Calculated properties

At the r²SCAN level, MgGaAlSnO6 [Pna21, no. 33] shows a D_calc of 5.23 g cm⁻³, a formation energy ΔEcp relative to the most competing phases of 61 meV/atom and an E_coh of 5.33 eV atom⁻¹.
At the r²SCAN level, CaGe2O5 [Pbca, no. 61] shows a compression modulus of 111 GPa.
At the r2SCAN+U level, Ca11CuCo8Ge12O48 [C2, no. 5] shows a V/N of 11.2 Å3/atom.
At the r2SCAN+D4 level, ordered Ta2Se0.5S0.5 [P4mm, no. 99] shows a V/N of 18.1 Å3/atom.
According to r2SCAN+rVV10, Yb3IrC4(20-1) [C2/m, no. 12] has a γ_surf of 1.43 J/m^2.
At the r²SCAN level, Pt3AgSn4(10-10) [P-3m1, no. 164] shows a γ_surf of 0.87 J/m^2.
At the r2SCAN+rVV10 level, BiAsTe3 [P21/m, no. 11] shows a compression modulus of 30 GPa.
When BaO (Fm-3m) is measured, the formation enthalpy is -554 kJ/mol (298 K). According to SCAN, rock salt barium oxide has a formation energy from the elements of -2.79 eV atom⁻¹.
At the r²SCAN level, Sc8RhTi31N40 [P4/m, no. 83] shows a G of 186 GPa and an elastic modulus (E) of 455 GPa.
According to r2SCAN+rVV10, BaGa2Te4 [P422, no. 89] has a D_calc of 5.36 g cm⁻³, a formation energy ΔEcp relative to the most competing phases of -46 meV/atom and an E_coh of 3.54 eV atom⁻¹.
At the r2SCAN+rVV10 level, RbSbS3 [Pbcm, no. 57] shows a theoretical E_gap of 1.45 eV.
According to HSE, NaAlSe2 [I-42d, no. 122] has a theoretical smallest direct gap of 3.68 eV and a theoretical band gap with SOC of 3.62 eV.
At the r2SCAN+rVV10 level, GaV4Te4Se4 [F-43m, no. 216] shows a formation energy from the elements of -0.73 eV atom⁻¹.
According to r²SCAN, Hf2FeCo5B2 [P4/mbm, no. 127] has a formation energy from the elements of -0.43 eV atom⁻¹.
At the G0W0 with spin-orbit coupling level, SrTeSe2 [P-421m] shows a theoretical E_gap of 1.87 eV.
At the r²SCAN level, pyrochlore neodymium iridate shows a compression modulus of 201 GPa.
According to r2SCAN+U+rVV10, lithium dimolybdate (Li2Mo2O7) [P-1, no. 2] has a G of 26 GPa and an elastic modulus (E) of 68 GPa.
At the r2SCAN+U level, BaMgO2 [P3121, no. 152] shows a V/N of 17.0 Å3/atom.
At the r²SCAN level, HfIr(010) [Cmcm, no. 63] shows an E_vac − EF of 4.16 eV.
At the r²SCAN level, Ga3Al5N8 [I-43m] shows a V/N of 10.8 Å3/atom.
According to r²SCAN, Ir2Si(111) [Fm-3m, no. 225] has an E_vac − EF of 5.21 eV.
At the r2SCAN+rVV10 level, HfTe4 [P4/nbm, no. 125] shows a magnetic moment of 0.00 μB/atom.
According to r²SCAN, YPd5Ag2Hg2(010) [Cmmm, no. 65] has an E_vac − EF of 4.28 eV.
According to r²SCAN, Nb3Ag [P4/nmm, no. 129] has a V/N of 17.9 Å3/atom.